ReIr$_5$ intermetallic (space group Cmmm, #65) was studied in PBEsol (remark: without LO-TO splitting), where its maximum zone-center phonon frequency (no LO-TO splitting) equals 207 cm^-1.
Within r²SCAN, BNbO$_4$ (space group F$\bar{4}$3m, #216) (remark: without LO-TO splitting) is found to have a maximum zone-center phonon frequency (no LO-TO splitting) of 1134 cm^-1.
Within PBEsol, the barium hafnium vanadium oxide BaHfV$_2$O$_8$ (space group P$\bar{3}$m1, #164) ((10$\bar{1}$0) in-plane biaxial strain of -1%) (remark: without LO-TO splitting) is found to have a maximum zone-center phonon frequency (no LO-TO splitting) of 977 cm^-1.
Within r²SCAN, Ti$_2$In intermetallic (space group Cmcm, #63) (remark: without LO-TO splitting) is found to have a maximum zone-center phonon frequency (no LO-TO splitting) of 271 cm^-1.
Within MACE-MPA-0 (machine-learned potential), ScY2AlN4 (space group P2/m) (remark: without LO-TO splitting) is found to have a maximum zone-center phonon frequency (no LO-TO splitting) of 630 cm^-1.
Within GFN1-xTB (tight binding), rock-salt TiC (space group Fm$\bar{3}$m, #225) (uniaxial [001] strain of +1.5%) (remark: without LO-TO splitting) is found to have a maximum zone-center phonon frequency (no LO-TO splitting) of 392 cm^-1.
Within r²SCAN, the ruthenium palladium arsenide RuPdAs (space group F$\bar{4}$3m, #216) (remark: without LO-TO splitting) is found to have a maximum zone-center phonon frequency (no LO-TO splitting) of 240 cm^-1.
Within SevenNet-l3i5 (machine-learned potential), β-Sn (space group I41/amd) (+1.5% uniaxial strain along [100]) (remark: without LO-TO splitting) is found to have a maximum zone-center phonon frequency (no LO-TO splitting) of 104 cm^-1. Experiment gives Sn (β-Sn, I41/amd) a highest zone-centre phonon of 126.6 cm⁻¹ (Γ5 mode, zero-pressure value of fit to pressure data, Raman spectroscopy).
Al$_2$Se$_2$Te (space group Immm, #71) was studied in LDA (remark: without LO-TO splitting), where its maximum zone-center phonon frequency (no LO-TO splitting) equals 324 cm^-1.
Within PBEsol, Au$_2$InAl$_3$ intermetallic (space group P$\bar{4}$m2, #115) (remark: without LO-TO splitting) is found to have a maximum zone-center phonon frequency (no LO-TO splitting) of 280 cm^-1.
Within r²SCAN+D3(BJ), TiN$_2$O$_6$F$_2$ (space group P$\bar{3}$, #147) (remark: without LO-TO splitting) is found to have a maximum zone-center phonon frequency (no LO-TO splitting) of 1045 cm^-1.
Cd$_3$HgSeTe$_3$ (space group R3m, #160) was studied in r²SCAN (remark: without LO-TO splitting), where its maximum zone-center phonon frequency (no LO-TO splitting) equals 166 cm^-1.